Calculated properties

Crystal; Symmetry; Method; Volume-normalised absorption cross-section of a small spherical particle in water over 400–700 nm [μm²/μm³]; Volume-normalised absorption cross-section of a small spherical particle in water over 700–1350 nm [μm²/μm³]
TiSnS2; No. 166; DFT-r2SCAN; 27; 7.2
Ca2NiGe3; No. 69; DFT-r2SCAN; 14; 7.4
Hf4Co4Si7; No. 139; DFT-r2SCAN; 13; 6.3
CuZnSn2As4; No. 82; r2SCAN+rVV10; 11; 8.6